## initially bare Al(111), then modified (added O: 14.5 per nm²), recoil ejection of Al from the surface, kick along the outward normal to the Al atom, which has 9 Al-Al and 3 Al-O bonds to the surface and lies 0.72 Å below the highest atom, 0.83 nm² cell at 0 K, one trajectory after a recoil of 10.19 eV
r²SCAN molecular dynamics results
greatest force pulling the Al back: 4.08 eV/Å
rise of the Al at the greatest force: 2.15 Å
angle of its flight from the normal (as the Al comes clear): 2 degrees
kinetic energy of its lateral motion (as the Al comes clear): 0.00 eV
kinetic energy of the slab (as the Al comes clear): 1.94 eV
largest displacement in the slab (as the Al comes clear): 0.96 Å